DFT results

r2SCAN on r2SCAN+rVV10 geometries predicts that a surface Ir atom (bonded to 9 Ir, and to W of the adsorbate; level with the adsorbate-free surface's top heavy atom) beside intact adsorbed WCl5 on adsorbate-free Ir(111) (areal coverage of 0.98 per square nanometer) has an initial-state Bader charge of Ir (no core hole) of -0.20 e and an Ir Bader charge (core-hole state, incl. hole charge) of -0.34 e.